compound	symmetry	theory	atomic volume [Å3/atom]
Ti₈SnBi₂	C2/m	r2SCAN	19
Y₃AlO	Cmcm	r2SCAN	22
Cu₂AsSeS₂	Cmc2₁	r2SCAN	20
K₂NbSi₆O₁₅	P1̄	r2SCAN	14